First-principles data

Calculations on LaRu$_2$Sb$_2$ (P4/nmm) with rMS-RPBEl yield a N(E) within ~0.4 eV of E$_F$ of 0.628 states/eV per atom.
With GGA-PBEsol, we obtain for a neutral gallium-on-magnesium antisite (Ga$_\text{Mg}$) in MgPd$_2$Ga (Fm-3m) (32-atom cell) a N(E) within ~0.4 eV of E$_F$ of 0.386 states/eV per atom.